First-principles data

1. brannerite-type ZnV2O6 [C2/m], (201) surface: r2SCAN+rVV10 surface energy σ 0.70 J m-2
2. LaNiSi(100) surface [Cmce], spin polarization neglected: r2SCAN+rVV10 surface energy σ 1.27 J m-2
3. dimagnesium silicate (Mg2SiO4) [Fd-3m], (100) surface: r²SCAN surface energy σ 1.61 J m-2
4. Ba5Pd3Sn2(010) surface [Cmcm]: r2SCAN+rVV10 surface energy σ 0.42 J m-2
5. scandium oxide fluoride (ScOF) [Pca2_1], (010) surface: r²SCAN surface energy σ 0.88 J m-2
6. cubic antiperovskite Ca3AuN(100) surface: r2SCAN+rVV10 surface energy σ 0.80 J m-2
7. RePt2(103) surface [I4/mmm]: GGA-PBE surface energy σ 1.91 J m-2
8. ZrHg [P4/mmm], (101) surface: GGA-PBE surface energy σ 1.24 J m-2
9. B2 ruthenium monoaluminide(110) surface [Pm-3m]: r²SCAN surface energy σ 2.44 J m-2
10. Pd2P [P-62m], (20-21) surface: r²SCAN surface energy σ 0.78 J m-2
11. Hf3VGeBi(001) surface [P4/nmm]: r2SCAN+rVV10 surface energy σ 0.26 J m-2
12. Y2H3S(001) surface [P4/nmm]: r2SCAN+rVV10 surface energy σ 0.55 J m-2